With DFT-PBE, we obtain for InAlSb2 [P-4m2] (+2.4% uniaxial strain along [001]) a min. optical phonon freq. at Γ (imag. as negative) of 52.44 cm^-1.
Calculations on rhombohedral BiSbSe2Te [R3m, rhombohedral] with DFT (LDA) yield a ΔHf of -0.23 eV/atom.
Calculations on tetragonal AsIn2P [P-4m2, tetragonal] with LAK (remark: without LO-TO splitting) yield a highest Γ-point phonon frequency of 292 cm^-1.
Calculations on rhombohedral Br3Li2 [R-3c, rhombohedral] (at 8 gigapascals) with DFT-PBEsol yield a volumetric strain of -18.67 %.
Calculations on a freestanding sheet of GeSSe with DFT-PBEsol (remark: doubtful) yield an E_vac − EF of 5.89 eV.
Calculations on trigonal CuScTe2 [P3m1, trigonal] (+2% uniaxial strain parallel to [11-20]) with DFT-PBE (remark: without LO-TO splitting) yield a highest Γ-point phonon frequency of 215 cm^-1.
With r²SCAN+rVV10, we obtain for trigonal GeO4Sn [P321, trigonal] a calculated minimum direct band gap of 2.879 eV.
Calculations on LaScO3 [P3m1] with revPBE yield an electron effective mass m* of 1.02 m0.